PrAlSi [I41md], (110) surface | r²SCAN+rVV10 | WF 3.86 eV
wolframite-type zinc tungsten oxide | r²SCAN+rVV10 | net magnetic moment μ 0.00 Bohr magnetons per atom
V8Ru [I4/mmm] | DFT (r2SCAN) | crystal density 7.12 g/cm^3 | ΔE vs. competing phases 3 meV atom⁻¹ | atomization energy per atom 5.02 eV/atom | density of states at the Fermi energy 1.28 per eV per atom
Hf2Zr2C3 [C2/c], (2 4 -1)-oriented surface | DFT (r2SCAN) | specific surface energy 1.95 J/m2
MnPd3Ge2 [Pnma] | DFT (r2SCAN) | ΔEf -0.47 eV/atom
YMnGaO5 [Pbam] | hybrid DFT (HSE06) | computed band gap 3.77 eV
CaCu2O3 [Cmmm] | harmonic phonons (r²SCAN+U, with PBEsol+U's Born charges) | lowest ω_opt(Γ) (r2SCAN+U, < 0 if imaginary) 69 cm⁻¹ | highest Γ-point phonon frequency without LO-TO splitting (r2SCAN+U) 637 cm⁻¹ | lowest phonon frequency at cell-doubling wave vectors (r2SCAN+U, negative if imaginary) -24 cm⁻¹ | imaginary soft-mode frequency from r2SCAN with a Hubbard U correction (most negative value, 0 if none) -24 cm⁻¹ | maximum phonon frequency (r2SCAN+U) 686 cm⁻¹
MgHg4Te5 [I-4m2] | hybrid DFT (HSE06) | computed direct gap Eg^dir 0.44 eV | crystal density 6.95 g/cm^3 | ΔE vs. competing phases 5 meV atom⁻¹
MgHgSnSiP4 [I-4], (1 0 0)-oriented surface | DFT (r2SCAN) | specific surface energy 0.89 J/m2
Ti3Si4 [Cmcm] | DFT (r2SCAN) | net magnetic moment μ 0.00 Bohr magnetons per atom
Ba3In2P4 [C2/c] | hybrid DFT (HSE06) | computed direct gap Eg^dir 1.82 eV
Sr2LuBiO6 [P21/c] | hybrid DFT (HSE06) | atomic volume 14.4 Å3/atom
In2TeS2 [I41md] | r²SCAN+rVV10 (remark: without LO-TO splitting) | highest-frequency Γ mode without LO–TO splitting 349 cm⁻¹
V3MoO6 [R32] | r²SCAN+U+rVV10, for one domain at 0 K | unsigned longitudinal piezoelectric modulus d in the c direction 0.0 pC/N
Sc(TeO3)F [Pnna] | DFT (r2SCAN) | crystal density 4.48 g/cm^3 | ΔE vs. competing phases -18 meV atom⁻¹ | atomization energy per atom 5.21 eV/atom
SmIO5 [C2/c] | hybrid DFT (HSE06) | electronic part of the relative permittivity (εel) 3.56 | frequency of the softest optical mode at the Brillouin-zone center 53 cm⁻¹ | highest Γ-point phonon frequency including LO–TO splitting 936 cm⁻¹